crystal; symmetry; system; method; remark; result
La₅Ru₃Al₂; I2₁3; neutral La vacancy (V_La) (16-fold site), 40-atom cell; r2SCAN+D3(BJ); -; calculated E_gap (HOMO-LUMO) 0.000 eV
ZrAg₂; I4/mmm; Ta substitutional on Zr (Ta_Zr), 1 in 9; HSEsol; -; density of states within about 0.4 eV of the Fermi energy 0.335 states/eV per atom
Sr4Pt2Au; R-3m; -; SCAN+rVV10; -; density of states within about 0.2 eV of the Fermi energy 0.576 states/eV per atom
Ba₂Pt₂Al; R3̄m; (101̄1) face, 15.0 Å film; r2SCAN+D3(BJ); doubtful: the cells may differ in a second way, such as a distortion that only some of them made, so their differences needn't come from the stated change; surface energy σ 0.94 J m-2
BaHfSe3; Cmcm; -; HSE06 hybrid DFT; -; calculated energy band gap 1.00 eV
calcium zirconate; Cmcm; (010) face, 5.2 Å film; rigid-ion Morse (force field); -; surface energy σ 1.90 J m-2
Ag₂Cu₃; P4/nmm; (101) face, 11.3 Å film; GGA-PBEsol; -; vacuum work function 4.41 eV
CdPb₃S₄; Pm3̄m; -; r2SCAN meta-GGA; doubtful: it includes the strain energy of another functional's geometry; ΔH_mix relative to PbS (Fm3̄m) and CdS (Fm3̄m) 52.63 meV atom⁻¹
MgZn₂S₃; P31m; As substitutional on S (As_S) (next to 4 Zn), 1 in 18; GGA-PBEsol; doubtful: the moment doesn't fit the electron count, so bands are partly filled on this k-mesh; "net spin magnetic moment per cell 0.762 μ_B; largest local spin magnetic moment μ_spin 0.171 μ_B"
EuZn₂Ga₂; P4/nmm; -; GGA-PBEsol; doubtful; density of states within about 0.4 eV of the Fermi energy 1.543 states/eV per atom
Sr₃PtAlIn₂Sn₂; Amm2; -; GGA-PBEsol; -; atomic volume 25.8 Å³/atom
CaZnGa3; I-4m2; (100) surface, 4.2 Å film; HSE12; doubtful; density of states within about 0.2 eV of the Fermi energy 0.254 states/eV per atom